First-principles data

amorphous In-Ga-O with In:Ga = 2:1, In atom (neighbours O at 2.06, 2.08, 2.10, 2.18 and 2.18 Å; nearest metal Ga at 3.01 Å; 3.03 Å from the defect) at interstitial H (charge +1; as a hydroxyl; nearest metals In at 2.5 Å, In at 2.6 Å, In at 2.8 Å, Ga at 2.9 Å and In at 3.0 Å)
functional: DFT (r2SCAN)
remark: such values missed their lab check, which had only other elements; a learned potential made the glass; includes a lasting rearrangement of the glass
quadrupole coupling C_Q of ¹¹⁵In: 337 MHz
field-gradient asymmetry η: 0.32

amorphous In-Zn-O with In:Zn = 5:1, In atom (bonded to 6 O; 3.82 Å from the defect) (the lower in coupling of 2 such) at an O vacancy (charge 0; the missing O was bonded to 3 In; nearest metals In at 2.3 Å, In at 2.3 Å, In at 2.4 Å, In at 2.8 Å and In at 3.2 Å)
functional: DFT (r2SCAN)
remark: such values missed their lab check, which had only other elements; a learned potential made the glass
quadrupole coupling C_Q of ¹¹⁵In: -277 MHz
field-gradient asymmetry η: 0.69

amorphous In-Zn oxide (In:Zn = 2:1), In atom (bonded to 5 O; 3.69 Å from the defect) at interstitial H (charge -1; as a hydroxyl; nearest metals In at 2.4 Å, In at 2.6 Å, Zn at 2.7 Å, Zn at 2.7 Å and In at 2.8 Å)
functional: DFT (r2SCAN)
remark: such values missed their lab check, which had only other elements; a learned potential made the glass; it may ionize in a larger cell; metals trap two of the electrons, and in HSE06 such forms are almost never as stable as charge +1
quadrupole coupling C_Q of ¹¹⁵In: -156 MHz
field-gradient asymmetry η: 0.32

amorphous In-Ga-Zn oxide (In:Ga:Zn = 3:2:1), In atom (bonded to 5 O; 3.88 Å from the defect) at interstitial H (charge -1; as H on metal; nearest metals Zn at 1.8 Å, In at 1.9 Å, Ga at 2.6 Å, Ga at 3.0 Å and In at 3.0 Å)
functional: LAK on r2SCAN geometries
remark: such values missed their lab check, which had only other elements; a learned potential made the glass; usually not the lowest form at this charge
quadrupole coupling C_Q of ¹¹⁵In: -130 MHz